orthorhombic Pd$_{4}$Sb (Cmmm) / r²SCAN / interband imaginary permittivity ε″ at 0.5 eV 42 / interband imaginary permittivity ε″ at 0.75 eV 41 / interband imaginary permittivity ε″ at 1 eV 30 / interband imaginary permittivity ε″ at 1.25 eV 23 / interband imaginary permittivity ε″ at 1.5 eV 21 / interband imaginary permittivity ε″ at 2 eV 16
Zr2AgC (R-3m) / r²SCAN / interband imaginary permittivity ε″ at 0.5 eV 47 / interband imaginary permittivity ε″ at 0.75 eV 37 / interband imaginary permittivity ε″ at 1 eV 34 / interband imaginary permittivity ε″ at 1.25 eV 37 / interband imaginary permittivity ε″ at 1.5 eV 19 / interband imaginary permittivity ε″ at 2 eV 8.6
Y2In2Al (P4/mbm) / r²SCAN / interband imaginary permittivity ε″ at 0.5 eV 46 / interband imaginary permittivity ε″ at 0.75 eV 35 / interband imaginary permittivity ε″ at 1 eV 33 / interband imaginary permittivity ε″ at 1.25 eV 24 / interband imaginary permittivity ε″ at 1.5 eV 24 / interband imaginary permittivity ε″ at 2 eV 22
hexagonal LaAuIn (P$\bar{6}$2m) / r²SCAN / interband imaginary permittivity ε″ at 0.5 eV 22 / interband imaginary permittivity ε″ at 0.75 eV 37 / interband imaginary permittivity ε″ at 1 eV 41 / interband imaginary permittivity ε″ at 1.25 eV 45 / interband imaginary permittivity ε″ at 1.5 eV 27 / interband imaginary permittivity ε″ at 2 eV 24